Simulation summary

CaSnCl4 [P4/nmm], at 4 GPa by rev-vdW-DF2 -> directionally averaged hole effective mass (harmonic mean) 1.171 m_0
gaspéite (NiCO3) by DFT (LDA) (remark: doubtful) -> directionally averaged hole effective mass (harmonic mean) 3.069 m_0
CdZn2S3 [P3m1] by DFT (r2SCAN) -> directionally averaged hole effective mass (harmonic mean) 0.559 m_0
K6Cl5I [Cmmm] by PBE+D3(BJ) -> directionally averaged hole effective mass (harmonic mean) 1.496 m_0
MgZnO2 [Cm], +1.5% uniaxial strain along [100] by DFT (PBE) -> directionally averaged hole effective mass (harmonic mean) 0.856 m_0, strain energy 0.939 meV atom⁻¹, uniaxial stress (tension positive) 1.760 GPa
Al2O3 [Pnnm], at 4 GPa by DFT (PBEsol) (remark: doubtful) -> directionally averaged hole effective mass (harmonic mean) 2.269 m_0
Cs3Bi [Fm-3m] by DFT (PBEsol) -> directionally averaged hole effective mass (harmonic mean) 0.617 m_0
GeSi2O6 [C222], -0.5% uniaxial strain along [100] by DFT (r2SCAN) (remark: doubtful) -> directionally averaged hole effective mass (harmonic mean) 2.876 m_0
InSc3O6 [Pm] by GLLB-SC (remark: doubtful) -> directionally averaged hole effective mass (harmonic mean) 1.547 m_0
calcite-type ScBO3 by RPBE+U -> directionally averaged hole effective mass (harmonic mean) 1.676 m_0
wolframite-type MgWO4, -3% biaxial strain in the (010) plane by DFT (r2SCAN) (remark: doubtful) -> directionally averaged hole effective mass (harmonic mean) 1.461 m_0
TiSnS4 [P-3m1], +2.4% biaxial strain in the (0001) plane, other dimensions held by PBE+D3(BJ) -> directionally averaged hole effective mass (harmonic mean) 0.671 m_0, strain energy 10.77 meV atom⁻¹, ⟨σ∥⟩ (tension positive) 3.728 GPa
In3BP4 [P-43m], at 1 GPa by GLLB-SC -> directionally averaged hole effective mass (harmonic mean) 0.499 m_0
orthorhombic CsCaI3 [Pnma] by revPBE -> directionally averaged hole effective mass (harmonic mean) 0.922 m_0
Cu2GaAlO4 [P2/m] by PBE+D3 (remark: doubtful) -> directionally averaged hole effective mass (harmonic mean) 1.122 m_0
HfGeTi2O8 [Pmm2], +2.25% shear strain between [010] and [001] by PBE+D3(BJ) -> directionally averaged hole effective mass (harmonic mean) 2.344 m_0, strain energy 0.369 meV atom⁻¹, shearing stress (τ) 0.441 GPa